{"compound": "tetragonal scheelite BiVO4", "system": "+1% uniaxial strain along [001]", "method": "GW (G0W0 from r2SCAN)", "theoretical smallest direct gap [eV]": 3.551}
{"compound": "ZnAlAsS", "space_group": "R3m", "system": "+3% biaxial strain in the (10-10) plane", "method": "hybrid DFT (HSE06)", "theoretical smallest direct gap [eV]": 1.853}
{"compound": "SrGeF6", "space_group": "Fm-3m", "method": "DD-r2SCANH+SOC", "theoretical smallest direct gap [eV]": 13.46}
{"compound": "ordered Sc0.5In0.5WN3", "space_group": "Pm", "system": "-3% biaxial strain in the (100) plane", "method": "HSEsol", "theoretical smallest direct gap [eV]": 2.502, "energy relative to the unstrained cell [meV/atom]": 18.55, "mean in-plane stress, positive in tension [GPa]": -7.126}